vdW-DF3-opt2 gives Cs3VTe4 (space group I-43m) a harmonic average of the effective mass of holes over crystal directions of 0.948 m0.

DFT-PBEsol gives Ga<sub>6</sub>AsP<sub>5</sub> (space group R3) a harmonic average of the effective mass of holes over crystal directions of 0.233 m0.

DFT-r2SCAN predicts that Mg4S2SeTe (space group P-4m2) has a harmonic average of the effective mass of holes over crystal directions of 0.690 m0, a polycrystalline shear modulus in the Voigt-Reuss-Hill approximation of 17.97 GPa, an isotropic Young's modulus in the Voigt–Reuss–Hill (VRH) scheme of 48.26 GPa, an elastic tensor component C<sub>11</sub> of 82.99 GPa and an elastic tensor component C<sub>12</sub> of 28.72 GPa.

optB88-vdW gives InAl<sub>3</sub>B<sub>2</sub>N<sub>6</sub> (space group P3m1) (pressurized to 10 GPa) a harmonic average of the effective mass of holes over crystal directions of 0.987 m0.

GLLB-SC gives MgHgZn<sub>2</sub>S<sub>4</sub> (space group I-42m) a harmonic average of the effective mass of holes over crystal directions of 0.498 m0.

DFT-PBEsol gives In<sub>3</sub>Ga<sub>2</sub>P<sub>4</sub>As (space group I-4m2) (pressurized to 6 GPa) a harmonic average of the effective mass of holes over crystal directions of 0.164 m0.

MS1 gives LiLuPtGe (space group F-43m) (remark: doubtful: the gap is so narrow that the bands may be inverted) a harmonic average of the effective mass of holes over crystal directions of 0.218 m0.

LAK gives C<sub>5</sub>FeO<sub>5</sub> (space group C2/c) (remark: doubtful) a harmonic average of the effective mass of holes over crystal directions of 6.598 m0.

DFT-r2SCAN gives CaGaF<sub>5</sub> (space group C2/m) (remark: doubtful) a harmonic average of the effective mass of holes over crystal directions of 6.998 m0.

DFT-r2SCAN gives Cs3AuGe4 (space group Pmmn) (-1% uniaxial strain along [010]) (remark: doubtful) a harmonic average of the effective mass of holes over crystal directions of 0.463 m0.

EV93 gives Cs<sub>2</sub>GeCl<sub>3</sub>Br (space group I4mm) (keeping the Cs<sub>2</sub>SnCl<sub>3</sub>Br lattice) a harmonic average of the effective mass of holes over crystal directions of 0.432 m0.

SG4 predicts that MgB<sub>2</sub>GeN<sub>4</sub> (space group I-42m) has a harmonic average of the effective mass of holes over crystal directions of 0.674 m0, a polycrystalline shear modulus in the Voigt-Reuss-Hill approximation of 143.9 GPa, an isotropic Young's modulus in the Voigt–Reuss–Hill (VRH) scheme of 362.2 GPa, an elastic tensor component C<sub>11</sub> of 357.7 GPa and an elastic tensor component C<sub>12</sub> of 191.7 GPa.